Simulation summary

| Compound | Case | Functional | Remark | ΔE_des (gaseous product) [eV] |
|---|---|---|---|---|
| α-cristobalite SiO2(101) slab with 4.9 single Si–OH groups per square nanometer of surface | reaction O-H* + SiH3(NSi2H6) → O-SiH2(NSi2H6)* + H2 (first ligand exchange), 1.63 nm² surface cell | rev-vdW-DF2//r2SCAN+rVV10 | not checked against measurements; includes a rearrangement after desorption | -0.17 |